Calculations on I-42d CuBS2(101) on Ia-3 Sc2O3(100) with r2SCAN+rVV10 with HSE06 band edges yield a VBO (film − the substrate) of 2.11 eV and a CBO (film − the substrate) of -0.834 eV.
With r2SCAN+rVV10 with HSE06 band edges, we obtain for GaSb(100) (F4̄3m) covered by BaZnO₂(011̄2) (P3₁21) a VBO (film − the substrate) of -3.05 eV and a CBO (film − the substrate) of 0.313 eV.